r²SCAN predicts that LaCu₂GeSi [I4mm, No. 107] has a density of states N(E) averaged over approximately EF ± 0.4 eV of 0.270 states/eV per atom.

LDA predicts that W₂Mo₃AlN₆ [P3m1, No. 156] has a density of states N(E) averaged over approximately EF ± 0.4 eV of 0.578 states/eV per atom.